Calculated properties

Formula & Symmetry & System & Functional & Remark & ³³S principal hyperfine coupling constant of smallest magnitude [MHz] & ³³S A-tensor eigenvalue with the middle absolute value [MHz] & Sulfur-33 hyperfine interaction principal value of greatest magnitude [MHz] \\
\hline
alpha-quartz SiO$_2$ & P3$_2$21 & (Al$_{\mathrm{Si}}$ + S$_{\mathrm{O}}$) complex, charge 0, spin 1/2, about C1 symmetry, nucleus: S with 1 Si at 2.12 Å and 1 Al at 2.33 Å, part of the defect and with the most spin & HSE & the isotropic part lacks core polarization & -61.3 & -62.4 & 186 \\
2H-AlN & - & (S$_{\mathrm{N}}$ + Ti$_{\mathrm{Al}}$) complex, charge 0, spin 1, about C3v symmetry, nucleus: S with 3 Al at 2.20 Å and 1 Ti at 2.35 Å, part of the defect, 2.35 Å from the atom with the most spin & HSE & the isotropic part lacks core polarization & -9.46 & -9.46 & -10.4 \\